Computed values

## LuYO<sub>3</sub> in No. 156
PBE results
min. optical phonon freq. at Γ (imag. as negative): 116.4 cm⁻¹
one-third of the trace of the high-frequency dielectric tensor: 4.360
mean long-wavelength refractive index: 2.088
linear birefringence (e-ray index minus o-ray index): -0.043

## 1T-SnSe2 in P-3m1, +1.5% uniaxial strain along [1-100]
SevenNet-0+D3(BJ) (machine-learned potential) results
min. optical phonon freq. at Γ (imag. as negative): 118.3 cm⁻¹

## Na<sub>6</sub>S<sub>5</sub>O in No. 157, -1.5% biaxial strain in the (0001) plane
PBEsol results
min. optical phonon freq. at Γ (imag. as negative): 49.99 cm⁻¹

## Sr2BiNbO6 in P4/mmm
MACE-MPA-0 (machine-learned potential) results
min. optical phonon freq. at Γ (imag. as negative): -174.7 cm⁻¹

## CoNiAl<sub>2</sub> in No. 123, at 16 GPa
LDA results
min. optical phonon freq. at Γ (imag. as negative): 217.0 cm⁻¹

## K<sub>5</sub>AgS<sub>3</sub> in No. 189
PBEsol results
min. optical phonon freq. at Γ (imag. as negative): 32.30 cm⁻¹

## Cd2BeS3 in P3m1
PBEsol results
min. optical phonon freq. at Γ (imag. as negative): 33.80 cm⁻¹
one-third of the trace of the high-frequency dielectric tensor: 6.052
mean long-wavelength refractive index: 2.460

## ordered W<sub>0.5</sub>Mo<sub>0.5</sub>S<sub>2</sub>, atomically thin sheet, +3.2% uniaxial strain along a shortest lattice vector, other dimensions held
GFN1-xTB (tight binding) results
min. optical phonon freq. at Γ (imag. as negative): 110.6 cm⁻¹